Computed values

## hexagonal InZr4C2Sb (P-6m2)
r2SCAN meta-GGA results
wavelength (dip in reflectance): 410 nm
reflectance (dip in reflectance): 39 %

## Sc3GeN (Cmcm)
r2SCAN meta-GGA results
wavelength (dip in reflectance): 720 nm
reflectance (dip in reflectance): 36 %